Simulation summary

crystal  space group  case  theory  remark  result
NbPSe  C2/m  -  GGA-PBEsol  -  density of states within about 0.4 eV of the Fermi level 0.492 states/eV per atom
trigonal ordered Sn0.5Ge0.5Se2  P-3m1, no. 164  -  r2SCAN+D3(BJ)  doubtful: the average over energy may be far from the value at the Fermi level itself, and can even change the other way  density of states within about 0.4 eV of the Fermi level 0.131 states/eV per atom
tetragonal Fe3Co4  I4mm, no. 107  Pd-for-Co substitution (site 3 of 4), 12.5% Pd  GGA-PBEsol  -  density of states within about 0.4 eV of the Fermi level 0.996 states/eV per atom; spin polarisation near the Fermi level -60.03 %; net spin moment of the cell 28.26 μB; largest spin moment on one atom 2.661 μB
monoclinic TiTaSi4  C2, no. 5  -  GGA-PBE  -  density of states within about 0.4 eV of the Fermi level 0.408 states/eV per atom